r²SCAN+U predicts that rhombohedral FeIn2AlO6 (R3) (at 300 K) has a frequency ω at which the normalized cumulative κL reaches 50% of 69 1/cm and a frequency ω at which the normalized cumulative κL reaches 90% of 126 1/cm.
r²SCAN+U gives tetragonal SrLaCoO4 (I4mm) (at 600 K) a frequency ω at which the normalized cumulative κL reaches 50% of 68 1/cm and a frequency ω at which the normalized cumulative κL reaches 90% of 277 1/cm.
DFT (r2SCAN) predicts that rhombohedral NaNbO3 (R3c) (at 600 K) has a frequency ω at which the normalized cumulative κL reaches 50% of 97 1/cm and a frequency ω at which the normalized cumulative κL reaches 90% of 389 1/cm.
DFT (r2SCAN) predicts that reidite (ZrSiO4) (at 600 K) has a frequency ω at which the normalized cumulative κL reaches 50% of 108 1/cm and a frequency ω at which the normalized cumulative κL reaches 90% of 399 1/cm.
DFT (r2SCAN) predicts that trigonal BaAs2O6 (P-31m) (at 300 K) has a frequency ω at which the normalized cumulative κL reaches 50% of 95 1/cm and a frequency ω at which the normalized cumulative κL reaches 90% of 337 1/cm.
DFT (r2SCAN) gives trigonal Na2PtTeO6 (P-31c) (at 300 K) a frequency ω at which the normalized cumulative κL reaches 50% of 80 1/cm and a frequency ω at which the normalized cumulative κL reaches 90% of 143 1/cm.
DFT (r2SCAN) gives tetragonal BaAg2O4 (I4_1/a) (at 300 K) a frequency ω at which the normalized cumulative κL reaches 50% of 48 1/cm and a frequency ω at which the normalized cumulative κL reaches 90% of 112 1/cm.
r²SCAN+U gives orthorhombic SrMn6O11 (Cmc2_1) (at 600 K) a frequency ω at which the normalized cumulative κL reaches 50% of 72 1/cm and a frequency ω at which the normalized cumulative κL reaches 90% of 285 1/cm.
r²SCAN+rVV10 predicts that BeGeSb2 (I-42d) (at 600 K) has a frequency ω at which the normalized cumulative κL reaches 50% of 45 1/cm and a frequency ω at which the normalized cumulative κL reaches 90% of 99 1/cm.
DFT (r2SCAN) predicts that rhombohedral Sr3CdIrO6 (R-3c) (at 600 K) has a frequency ω at which the normalized cumulative κL reaches 50% of 59 1/cm and a frequency ω at which the normalized cumulative κL reaches 90% of 186 1/cm.
r²SCAN+rVV10 predicts that TaSe3 (P21/m) (at 600 K) has a frequency ω at which the normalized cumulative κL reaches 50% of 31 1/cm and a frequency ω at which the normalized cumulative κL reaches 90% of 112 1/cm.
DFT (r2SCAN) predicts that monoclinic Sr5Cr2N6 (C2/c) (at 600 K) has a frequency ω at which the normalized cumulative κL reaches 50% of 64 1/cm and a frequency ω at which the normalized cumulative κL reaches 90% of 268 1/cm.
r²SCAN+U predicts that orthorhombic VO2 (Pnma) (at 600 K) has a frequency ω at which the normalized cumulative κL reaches 50% of 86 1/cm and a frequency ω at which the normalized cumulative κL reaches 90% of 339 1/cm.
r²SCAN+U predicts that Ba3Mn2ZrO9 (P63/mmc) (at 600 K) has a frequency ω at which the normalized cumulative κL reaches 50% of 61 1/cm and a frequency ω at which the normalized cumulative κL reaches 90% of 278 1/cm.
r²SCAN+rVV10 gives monoclinic MnPtSe4 (C2/m) (at 600 K) a frequency ω at which the normalized cumulative κL reaches 50% of 56 1/cm and a frequency ω at which the normalized cumulative κL reaches 90% of 107 1/cm.
DFT (r2SCAN) predicts that triclinic SrSiO3 (P-1) (at 600 K) has a frequency ω at which the normalized cumulative κL reaches 50% of 46 1/cm and a frequency ω at which the normalized cumulative κL reaches 90% of 181 1/cm.
r²SCAN+rVV10 gives monoclinic MgWO4 (C2/c) (at 300 K) a frequency ω at which the normalized cumulative κL reaches 50% of 59 1/cm and a frequency ω at which the normalized cumulative κL reaches 90% of 285 1/cm.
r²SCAN+rVV10 gives tetragonal ZnMnAl4Se8 (P-4) (at 300 K) a frequency ω at which the normalized cumulative κL reaches 50% of 40 1/cm and a frequency ω at which the normalized cumulative κL reaches 90% of 84 1/cm.
DFT (r2SCAN) predicts that BaAl(BO3)F2 (P63/m) (at 600 K) has a frequency ω at which the normalized cumulative κL reaches 50% of 76 1/cm and a frequency ω at which the normalized cumulative κL reaches 90% of 464 1/cm.
DFT (r2SCAN) predicts that D022 TaAl3 (I4/mmm) (at 300 K) has a frequency ω at which the normalized cumulative κL reaches 50% of 116 1/cm and a frequency ω at which the normalized cumulative κL reaches 90% of 277 1/cm.
r²SCAN+U predicts that triclinic SrMgV(PO4)2 (P-1) (at 600 K) has a frequency ω at which the normalized cumulative κL reaches 50% of 63 1/cm and a frequency ω at which the normalized cumulative κL reaches 90% of 279 1/cm.
DFT (r2SCAN) gives cubic CaLu2O4 (Fd-3m) (at 300 K) a frequency ω at which the normalized cumulative κL reaches 50% of 47 1/cm and a frequency ω at which the normalized cumulative κL reaches 90% of 100 1/cm.
r²SCAN+U predicts that orthorhombic FeTaO4 (Pbcn) (at 600 K) has a frequency ω at which the normalized cumulative κL reaches 50% of 66 1/cm and a frequency ω at which the normalized cumulative κL reaches 90% of 253 1/cm.
DFT (r2SCAN) gives cubic MoSI (F-43m) (at 600 K) a frequency ω at which the normalized cumulative κL reaches 50% of 49 1/cm and a frequency ω at which the normalized cumulative κL reaches 90% of 85 1/cm.
r²SCAN+rVV10 gives MnTeSe4 (C2/m) (at 600 K) a frequency ω at which the normalized cumulative κL reaches 50% of 46 1/cm and a frequency ω at which the normalized cumulative κL reaches 90% of 103 1/cm.
r²SCAN+U predicts that cubic NiO (at 600 K) has a frequency ω at which the normalized cumulative κL reaches 50% of 91 1/cm and a frequency ω at which the normalized cumulative κL reaches 90% of 250 1/cm.
DFT (r2SCAN) predicts that Ca2Si (Fm-3m) (at 300 K) has a frequency ω at which the normalized cumulative κL reaches 50% of 87 1/cm and a frequency ω at which the normalized cumulative κL reaches 90% of 168 1/cm.
DFT (r2SCAN) predicts that hexagonal Mn5Si3 (at 300 K) has a frequency ω at which the normalized cumulative κL reaches 50% of 93 1/cm and a frequency ω at which the normalized cumulative κL reaches 90% of 213 1/cm.
DFT (r2SCAN) gives PrZnSbO (P4/nmm) (at 300 K) a frequency ω at which the normalized cumulative κL reaches 50% of 52 1/cm and a frequency ω at which the normalized cumulative κL reaches 90% of 343 1/cm.
r²SCAN+rVV10 gives monoclinic LaAlTe3 (C2/m) (at 600 K) a frequency ω at which the normalized cumulative κL reaches 50% of 30 1/cm and a frequency ω at which the normalized cumulative κL reaches 90% of 91 1/cm.
DFT (r2SCAN) gives monoclinic Na2TiOS2 (P2_1/c) (at 300 K) a frequency ω at which the normalized cumulative κL reaches 50% of 53 1/cm and a frequency ω at which the normalized cumulative κL reaches 90% of 480 1/cm.
DFT (r2SCAN) predicts that orthorhombic PdSn4 (Ccce) (at 300 K) has a frequency ω at which the normalized cumulative κL reaches 50% of 28 1/cm and a frequency ω at which the normalized cumulative κL reaches 90% of 79 1/cm.